CaCu7O12 (space group Im-3) was studied in r2SCAN, where its largest local moment equals 0.56 Bohr magnetons, its μ_0M_s equals 0.00 T, its magnitude of the spin polarization at the Fermi level equals 0.00 % and its energy gain of the FM state over the most stable alternative spin configuration equals -30 meV per magnetic atom. Within HSE06, trigonal CaCu2SnS4 (space group P3121, #152) is found to have an E_form of -0.9 eV atom⁻¹.